Simulation summary

A Mn-on-vanadium substitution (Mn(V)) in MgVO3 (Cmcm) (substituted fraction x = 1/8) was studied in PBEsol, where its net spin moment of the cell equals 10 μB and its largest spin moment on one atom equals 2.958 μB.
Within r2SCAN, a Ge-on-P substitution (GeP) in ADP (H6PNO4) (I-42d) (substituted fraction x = 1/4) is found to have a net spin moment of the cell of 1 μB.
Fe substituting for Ni in Y2NiGe3 (P6/mmm) (1 in 4) was studied in r2SCAN (remark: doubtful), where its net spin moment of the cell equals 1.936 μB.
Within PBEsol, Sb substituting for S (site 1 of 2) in SrGa2S4 (Cccm) (1 in 32) is found to have a net spin moment of the cell of 1 μB and a largest spin moment on one atom of 0.309 μB.
A N-on-O substitution (NO) (3-fold site) in weberite-type Na2Te2O7 (substituted fraction x = 1/28) was studied in r2SCAN, where its net spin moment of the cell equals 1 μB and its largest spin moment on one atom equals 0.692 μB.
A P-on-Se substitution (PSe) (site 1 of 3) in K2GeSe3 (P-1) (substituted fraction x = 1/18) was studied in r2SCAN, where its net spin moment of the cell equals 1 μB and its largest spin moment on one atom equals 0.417 μB.
Within HSE12, a neutral Np vacancy defect (VNp) in NpOS (P4/nmm) (24-atom supercell) is found to have a net spin moment of the cell of 17 μB and a largest spin moment on one atom of 2.548 μB.
Neutral interstitial Pd (Pd(i)) in Rb2PdF2Cl2 (Cmmm) (28-atom supercell) was studied in TASK (remark: doubtful), where its net spin moment of the cell equals 0.487 μB and its largest spin moment on one atom equals 0.338 μB.
Within AK13, neutral interstitial H (H(i)) in Lu2GeSiO7 (Cm) (33-atom supercell) is found to have a net spin moment of the cell of 1 μB and a largest spin moment on one atom of 0.337 μB.
Within r2SCAN, a neutral H vacancy defect (VH) (site 3 of 4) in H8CdCuO4Cl4 (P-1) (36-atom supercell) is found to have a net spin moment of the cell of 1 μB and a largest spin moment on one atom of 0.630 μB.
Within DD-r2SCANH, a Ca-on-Na substitution (CaNa) in Na2LiRhH6 (P-3m1) (substituted fraction x = 1/6) (remark: doubtful) is found to have a net spin moment of the cell of 0.250 μB and a largest spin moment on one atom of 0.026 μB.
A neutral O vacancy (3-fold site) in ZrVO4 (P2/c) (24-atom cell) was studied in r2SCAN+D3(BJ)-ATM, where its net spin moment of the cell equals 6 μB and its largest spin moment on one atom equals 1.561 μB.
Within PBEsol, Ag substituting for Hg in Rb2K2HgP2 (R-3m) (1 in 4) is found to have a net spin moment of the cell of 1 μB and a largest spin moment on one atom of 0.175 μB.
Within PBEsol, a Cr-on-Sn substitution (CrSn) in Cu3Au-type Pd3Sn (substituted fraction x = 1/8) (remark: doubtful: the moment doesn't fit the electron count, so bands are partly filled on this k-mesh) is found to have a net spin moment of the cell of 3.738 μB and a largest spin moment on one atom of 3.098 μB.
A neutral Sc vacancy defect (VSc) in Sc4AlN5 (I4/m) (30-atom supercell) was studied in SCAN (remark: doubtful: the moment doesn't fit the electron count, so bands are partly filled on this k-mesh), where its net spin moment of the cell equals 1.29 μB and its largest spin moment on one atom equals 0.376 μB.
An In-on-Hf substitution (In(Hf)) in cubic HfV2O7 (Pa-3) (substituted fraction x = 1/4) was studied in PBEsol, where its net spin moment of the cell equals 1 μB and its largest spin moment on one atom equals 0.058 μB.